Simulation summary

Compound & Symmetry & Case & Theory & γ_surf [J m-2] \\
\hline
orthorhombic intermetallic Ca11Cu4In9(230) slab & Cmmm, no. 65 & - & r2SCAN+rVV10 & 1.01 \\
orthorhombic yttrium aluminum silicide (Y2Al3Si4) & Cmce, no. 64 & (110) slab & r2SCAN & 0.87 \\
ZnGa2GeN4 & Pmn21 & (010) surface & r2SCAN & 1.82 \\
orthorhombic intermetallic Y2AuSn(111) slab & Amm2, no. 38 & - & r2SCAN & 0.93 \\
cubic intermetallic La5Ru3Ga2(111) slab & I2_13, no. 199 & - & r2SCAN & 0.96 \\
orthorhombic intermetallic Ti4V3Mn5(211) slab & Amm2, no. 38 & - & r2SCAN & 2.40 \\
Hf3GeO8 & I-42m & (001) surface & r2SCAN & 1.38 \\
hexagonal cadmium titanium nitride (CdTi4N3) & P6_3/mmc, no. 194 & (10-12) slab & r2SCAN & 1.82 \\
rhombohedral cesium copper sulfide (Cs3CuS2) & R-3c, no. 167 & (11-20) slab & r2SCAN+rVV10 & 0.26 \\
cinnabar (HgS) & P3_221, no. 154 & (11-20) slab & r2SCAN+rVV10 & 0.37 \\
monoclinic GdB2O4(OH) & P2_1/c, no. 14 & (100) slab & r2SCAN & 0.58 \\
tetragonal intermetallic Hf3Sn2(221) slab & P4/mbm, no. 127 & - & r2SCAN & 1.40 \\